Calculated properties

According to HSE06 hybrid DFT, Sc2SbAsSe4Te2 (Pm) (remark: doubtful: it includes the strain energy of another functional's geometry) has an excess enthalpy over a mechanical mixture of R3m ScSbSe2Te and R3m ScAsSe2Te of -1.973 meV per atom.